## BaCuF4 (P4/mbm)
r2SCAN meta-GGA results
largest spin moment on one atom: 0.769 μB

## AlH5K2 (#123)
HSE06 hybrid DFT results
calculated smallest direct gap: 3.707 eV

## Cl4Po3Te (#8)
optPBE-vdW results
energy of formation: -0.54 eV/atom

## LaMnO6Sb (#149)
optB86b-vdW+U results
mean electron mass: 1.82 m_e

## AlGa2NP2 (#156), under biaxial strain of +3% in the (0001) plane
r2SCAN meta-GGA results
strain normal to the (0001) plane: -1.298 %

## ordered Cd0.5Zn0.5S (#156), under biaxial strain of +1% in the (0001) plane
DFT (PBEsol) results
energy relative to the unstrained cell: 1.245 meV/atom
mean in-plane stress, positive in tension: 1.097 GPa

## Cu2GePr2Sn (#187)
SevenNet-l3i5 (machine-learned potential) results
shear modulus (Hill average): 28.33 GPa
Young's modulus (Hill average): 74.59 GPa
elastic constant C11: 128.9 GPa
elastic constant C12: 62.94 GPa
elastic constant C13: 52.21 GPa
elastic constant C33: 65.35 GPa

## AsSBr (P63mc)
rev-vdW-DF2 results
elastic constant C13: 10.14 GPa
elastic constant C33: 30.24 GPa
elastic constant C44: 8.11 GPa
Poisson's ratio (Hill average): 0.277